DFT results

With DFT (LDA), we obtain for HfW2TaSi4 (space group Pm) (remark: doubtful: it includes the strain energy of another functional's geometry) a formation energy of -0.34 eV per atom. Calculations on cubic SrNbO3 with PET-OMat-S (machine-learned potential) yield a shear modulus (Hill average) of 71.26 GPa, a Young's modulus (Hill average) of 187.3 GPa, an elastic constant C11 of 320.9 GPa, an elastic constant C12 of 91.18 GPa, an elastic constant C44 of 51.24 GPa and a Poisson's ratio (Hill average) of 0.314. With DFT (r2SCAN), we obtain for C15 ZrMn2 (AFM, alternating (001) planes) a net magnetic moment of 0.00 μB per atom. With rev-vdW-DF2, we obtain for Ge1 O4 Sn3 (space group Cm) (at 2 gigapascals) a volume of 16.2 Å³ per atom. With DFT-PBEsol, we obtain for Ge1 O8 Ti3 (space group C2/m) a bulk modulus of 228 GPa. With DFT-PBEsol, we obtain for Ba1 O6 Sr1 Ti2 (space group P4/mmm) a mean electron effective mass of 0.54 electron masses. Calculations on AuAg7InSb (space group Pm) with MACE-MPA-0 (machine-learned potential) yield a volume of 20.1 Å³ per atom. Calculations on Ga6 N8 Si1 Zn1 (space group Pm) (at 9 gigapascals) with DFT-PBEsol yield a calculated band gap of 1.90 eV.